Calculated properties

Task: estimate the hybrid DFT (HSE06) result for a Si vacancy near the interface of SiO2 on the polar faces of 4H-SiC (6.4 Å into the 4H-SiC from interface 2, the C face, (000-1), of 4H-SiC against SiO2, at a site bonded to 4 C) (remark: one site in one model; a metastable level; the defect moves or rebonds away from this site; a broken-symmetry spin state; this method missed its lab check; includes rebonding).
Answer: E_vert(0 → -1) − EV in 4H-SiC 3.15 eV, Franck-Condon relaxation energy in charge state -1 after the vertical transition from 0 1.06 eV, E_vert(-1 → 0) − EV in 4H-SiC 1.05 eV, Franck-Condon relaxation energy in charge state 0 after the vertical transition from -1 1.04 eV and mass-weighted atomic displacement on charge capture or emission, ΔQ (0/-1) 9.6 amu^½ Å